Y4SiTeSe2 in P2/m | r2SCAN+rVV10 | reflectance (450 nm): 28 % | reflectance (550 nm): 30 % | reflectance (633 nm): 31 % | reflectance (650 nm): 30 %
orthorhombic AgPtGaO4 in Imma, No. 74 | r2SCAN shifted to the HSE06 gap | refractive index at 589 nm (along a): 2.51 | refractive index at 589 nm (along b): 2.70 | refractive index at 589 nm (along c): 2.57